DFT results

free pair of neutral cobalt and cadmium atoms, lowest electronic state found, positive if the Cd end is positive by scalar-relativistic r²SCAN -> dipole at 0.7 Å internuclear separation 1.65 D, dipole at 0.8 Å internuclear separation 2.03 D, dipole at 0.9 Å internuclear separation 2.24 D, dipole at 1 Å internuclear separation 1.89 D, dipole at 1.1 Å internuclear separation -0.01 D, dipole at 1.2 Å internuclear separation -0.52 D